Calculated properties

formula & system & theory & remark & log10 of the rate constant of molecular desorption in s⁻¹ (150 °C) \\
\hline
amorphous SiO2 with 4.1 OH per nm² & tricarbonyl(trimethylenemethane)ruthenium adsorbed on a full inhibitor layer of (tert-butyl)(dimethylamino)dimethylsilane (bound by SiMe2(tBu)(NMe2) + H* → SiC6H15* + C2H7N; 2.1 per nm²), less one molecule per cell,, 1.45 nm² cell & transition-state theory on rev-vdW-DF2//r2SCAN+rVV10 & not checked against measurements; one patch of a glass that a learned potential made; the slab has a lower form; with estimated vibrations & 12.2 \\